Crystal	Space group	Case	Method	Result
ScZrBi intermetallic	I4/mmm	-	r2SCAN+rVV10	cell volume per atom 24.0 Å^3/atom
Ba3SnP3	P21/c	-	r2SCAN+rVV10	cell volume per atom 31.4 Å^3/atom
PdBi intermetallic	P6$_3$/mmc	(21$\bar{3}$0)-oriented surface	r2SCAN+rVV10	WF 4.39 eV
MnNi6Zn	Fm-3m	-	r²SCAN	shear modulus 91 GPa; E-modulus 235 GPa
palladium indium selenide Pd$_2$InSe$_3$	P$\bar{3}$m1	-	r2SCAN+rVV10	net magnetic moment μ 0.00 μB/atom
Ni$_2$NbIn intermetallic	Fm$\bar{3}$m	(221)-oriented surface, without spin polarization	r²SCAN	WF 4.42 eV
In$_4$GeSb$_2$Te	I$\bar{4}$2m	-	r2SCAN+rVV10	cell volume per atom 33.5 Å^3/atom
vanadium molybdenum carbide VMoC	P3m1	interstitial O	GGA-PBEsol	single-atom oxygen binding energy in the host 1.62 eV; ΔV$_{rel}$(O_i) 9.0 Å3; total magnetic moment of the cell with one extra O atom relative to the pristine cell 0.00 Bohr magnetons